At the HSE06 hybrid DFT level, near-interface trivalent silicon (two Si back bonds, one O back bond), Al₂O₃ on Si(001) (0.6 Å into the Si from interface 2, the lower (001) face of Si against Al2O3, total charge +1, reaction: Si-H + H in a bond of the channel → bare Si + H2) (remark: one path at one site in one model; this method missed its lab check) shows an initial-state energy EIS referenced to an isolated neutral DB, H₂(g) and a hole at the silicon valence band edge of -0.38 eV, a transition state (TS) energy with the noninteracting neutral dangling bond, H₂ gas molecule and Si valence-band-edge hole as the reference of 0.62 eV and an EFS relative to isolated DB⁰ + H₂(g) + h⁺ at the Si VBM of -0.24 eV.

At the r2SCAN meta-GGA level, near-interface trivalent silicon (two Si back bonds, one O back bond), HfSiO₄ on Si(001) (0.6 Å into the Si from interface 2, the lower (001) face of Si against HfSiO4, total charge +1, reaction: Si-H + H in a bond of the channel → bare Si + H2) (remark: one path at one site in one model; the same calculation in HSE06 missed its lab check) shows an initial-state energy EIS referenced to an isolated neutral DB, H₂(g) and a hole at the silicon valence band edge of -0.76 eV, a transition state (TS) energy with the noninteracting neutral dangling bond, H₂ gas molecule and Si valence-band-edge hole as the reference of 0.73 eV and an EFS relative to isolated DB⁰ + H₂(g) + h⁺ at the Si VBM of -0.03 eV.

At the r2SCAN meta-GGA level, a near-interface Si dangling bond with three Si back-bonds at HfO₂/Si(001) (0.7 Å into the Si from interface 2, the lower (001) face of Si against HfO2, total charge +1, reaction: Si-H + H on an anion → bare Si + H2) (remark: one path at one site in one model; may include a change elsewhere in the stack; the same calculation in HSE06 missed its lab check) shows an initial-state energy EIS referenced to an isolated neutral DB, H₂(g) and a hole at the silicon valence band edge of -1.38 eV, a transition state (TS) energy with the noninteracting neutral dangling bond, H₂ gas molecule and Si valence-band-edge hole as the reference of 0.40 eV and an EFS relative to isolated DB⁰ + H₂(g) + h⁺ at the Si VBM of 0.34 eV.

According to HSE06 hybrid DFT, a Si dangling bond (backed by three Si, a model of the Pb1 centre) near the interface of (001) silicon with a Si₄O₅N₂ overlayer (1.0 Å into the Si from interface 2, total charge +1, reaction: Si-H + H in a bond of the channel → bare Si + H2) (remark: one path at one site in one model; the H2 is bound to the site; the reactants have a lower arrangement; this method missed its lab check) has an initial-state energy EIS referenced to an isolated neutral DB, H₂(g) and a hole at the silicon valence band edge of -0.12 eV.

According to HSE06 hybrid DFT, a Si dangling bond (backed by three Si, a centre of the Pb family) near the interface of (001) silicon with a SiO₂ overlayer (0.9 Å into the Si from interface 1, total charge +1, reaction: Si-H + H on an anion → bare Si + H2) (remark: one path at one site in one model; the H2 is bound to the site; may include a change elsewhere in the stack; the reactants have a lower arrangement; this method missed its lab check) has an initial-state energy EIS referenced to an isolated neutral DB, H₂(g) and a hole at the silicon valence band edge of -0.36 eV.